Calculations on Zr4PtIn3 (#123) with GGA-PBEsol yield a compression modulus of 113 GPa.
Calculations on SnGeSeTe (#160) with MACE-MPA-0 (machine-learned potential) yield a compression modulus of 28 GPa.
Calculations on ZrMnIrSn (F-43m) (on the lattice of TiMnIrSn) with GGA-PBEsol (remark: doubtful) yield a compression modulus of 303 GPa.
With HSEsol, we obtain for Sr2CdZnO2S2 (#156) a compression modulus of 70 GPa.
With GGA-PBEsol, we obtain for FeIr2Al4 (#139) a compression modulus of 188 GPa.
With GGA-PBEsol, we obtain for Zr2GeSb3 (#115) a compression modulus of 101 GPa.
With SG4, we obtain for RbGaBiH (P3m1) a compression modulus of 23 GPa.
With GGA-PBEsol, we obtain for Ti2TaMoRh2 (#99) (on the lattice of Ti2TaMoCu2) a compression modulus of 224 GPa.
Calculations on Pt5Li (#123) with PET-OMat-S (machine-learned potential) yield a compression modulus of 120 GPa.
Calculations on C6H8Br4Hg2N2 (#2) with rVV10 yield a compression modulus of 14 GPa.
Calculations on Ti2CrN3 (#139) with MACE-MPA-0 (machine-learned potential) yield a compression modulus of 245 GPa.
With MACE-MPA-0 (machine-learned potential), we obtain for Si2Ge3C (P3m1) a compression modulus of 89 GPa.
Calculations on Al6N5Sb (#146) with PET-OMAD-S (machine-learned potential) yield a compression modulus of 144 GPa.
Calculations on CaPbMo2O8 (#82) with GGA-PBEsol yield a compression modulus of 77 GPa.
With GGA-PBEsol, we obtain for MgPd5Cd2 (I4/mmm) a compression modulus of 144 GPa.
With SevenNet-l3i5 (machine-learned potential), we obtain for Ba2UMgS6 (#225) a compression modulus of 62 GPa.
Calculations on WAu4 (#166) with PET-OMat-S (machine-learned potential) yield a compression modulus of 156 GPa.
With GGA-PBEsol, we obtain for SrCd2Sn2 (#11) (on the lattice of SrZn2Sn2) a compression modulus of 91 GPa.
With GGA-PBEsol, we obtain for Ti2Co2Al (Immm) a compression modulus of 170 GPa.
Calculations on HfWV2C4 (#12) with GGA-PBEsol yield a compression modulus of 307 GPa.
Calculations on TiW2Al5 (#123) with MACE-MPA-0 (machine-learned potential) yield a compression modulus of 164 GPa.
With GGA-PBEsol, we obtain for WNi3 (#223) a compression modulus of 270 GPa.
With r²SCAN, we obtain for Ti2MnRh2NiGa2 (P-4m2) a compression modulus of 206 GPa.
With r2SCAN+D3(BJ), we obtain for TaS2 (R-3m) a compression modulus of 50 GPa.
With GGA-PBEsol, we obtain for BaCa2Al (#63) (on the lattice of BaCa2Sn) a compression modulus of 20 GPa.
With SevenNet-0 (machine-learned potential), we obtain for Ga2Zr6SO (#225) a compression modulus of 145 GPa.
With GGA-PBEsol, we obtain for Ba4Pt (Pm-3m) a compression modulus of 20 GPa.
Calculations on Ta4WCr3N4 (#38) with GGA-PBEsol yield a compression modulus of 329 GPa.
With B3LYP, we obtain for lithium tantalate (#221) a compression modulus of 208 GPa. In the lab, LiTaO3 (R3c) shows a bulk modulus of 125.9 GPa (single crystal, 298 K, constant E, Reuss value from measured single-crystal elastic constants).
Calculations on Ag2CoNiAl4 (P4mm) (on the lattice of Ru2CoNiAl4) with PET-OMat-S (machine-learned potential) yield a compression modulus of 197 GPa.
With GGA-PBEsol, we obtain for Ba3Sr3SnPb2Ge3 (#5) a compression modulus of 34 GPa.
With PET-OMat-S (machine-learned potential), we obtain for FePtSb6 (#12) a compression modulus of 85 GPa.